crystal, system, theory, remark, top-contact Schottky barrier for electrons minus that of the stoichiometric contact [eV]
"Mo/o-ZrO2/Mo stack in short circuit ((001)-oriented Pca2_1 film, (110)-oriented metal)", "8 cation planes thick, bcc Mo strained to fit the film, abrupt single-domain model, polarization counted from cubic fluorite, with 1/2 O added and 1/2 H added for each outermost cation at its top interface, polarized away from the top interface", r2SCAN+rVV10, not checked against measurements, -0.17
zero-bias junction of FE ZrO2(001) (Pca2_1) with Ti-terminated TiN(111) on both sides, "8 cation planes thick, rock-salt TiN strained to fit the film, abrupt single-domain model, polarization counted from cubic fluorite, with 1/2 O removed and 1/2 N added for each outermost cation at its top interface, polarized toward the top interface", PBEsol on r2SCAN+rVV10 geometries, "not checked against measurements; a band edge is near the Fermi level in r2SCAN+rVV10, so carriers may spill into the film; electrons in the film probably pin an interface's barrier; a band edge is near the Fermi level in r2SCAN+rVV10, so carriers may spill into the film in the reference capacitor; electrons in the film probably pin an interface's barrier in the reference capacitor", -0.06
zero-bias junction of FE Hf0.5Zr0.5O2(001) (Pca2_1) with Ti-terminated TiN(111) on both sides, "monodomain ordered-alloy film 8 cation layers thick, rock-salt TiN strained into registry with it, atomically sharp interfaces, cubic fluorite taken as zero polarization, H added to the top interface at 1/2 per outermost cation, Pup state (toward the top electrode)", TASK on r2SCAN+rVV10 geometries, not checked against measurements; the reference film became distorted at an interface, 1.24
"Mo/o-Hf0.5Zr0.5O2/Mo stack in short circuit ((001)-oriented Pca2_1 film, (110)-oriented metal)", "8 cation layers, chemically ordered alloy, body-centered cubic Mo strained into lattice match with the film, sharp-interface monodomain model, P relative to Fm-3m fluorite, top-interface O excess of 1/2 per terminating cation, polarized from bottom to top", TASK on r2SCAN+rVV10 geometries, not checked against measurements, 0.05
a shorted capacitor of polar (Pca21) ZrO2 (001) between W(110) electrodes, "8 cation planes thick, bcc W strained to fit the film, abrupt single-domain model, polarization counted from cubic fluorite, with 1/2 F added for each outermost cation at its top interface, polarized away from the top interface", RPBE on r2SCAN+rVV10 geometries, not checked against measurements, -0.27
Pca2_1 Hf0.5Zr0.5O2(001) ferroelectric capacitor with Si-terminated CoSi2(001) electrodes under short-circuit boundary conditions, "8 cation planes thick, ordered alloy, fluorite-type CoSi2 strained to fit the film, abrupt single-domain model, polarization counted from cubic fluorite, with 1 O added for each outermost cation at its top interface, polarized toward the top interface", PBEsol on r2SCAN+rVV10 geometries, not checked against measurements; the electrode is strained by up to 5.1%; an electrode reconstructed, -0.32